Calculations on rhombohedral GdBiSe3 [R3m] with r²SCAN+rVV10 yield a d_NN(Gd–Se) of 2.78 Å and a d_NN(Bi–Se) of 2.84 Å.
Calculations on orthorhombic BaAu2GeS4 [C222_1] with hybrid DFT (HSE06) yield a calculated lowest direct bandgap of 2.00 eV, a calculated energy gap including spin-orbit interaction of 1.66 eV and a calculated minimum direct band gap with spin-orbit coupling of 1.92 eV.
Calculations on KNa2Tl3I6 [C2/m] with r²SCAN+rVV10 yield an average K Bader charge of 0.81 e, an average Na Bader charge of 0.87 e, an average Tl Bader charge of 0.59 e and an average I Bader charge of -0.72 e.
With DFT (r2SCAN), we obtain for orthorhombic Al2GeO5 [Cmcm] a cell volume per atom of 9.8 Å³ per atom.